First-principles data

- VNi3 in I4/mmm, tetragonal, on the lattice of TaNi3: WC net spin moment 0.00 μB per atom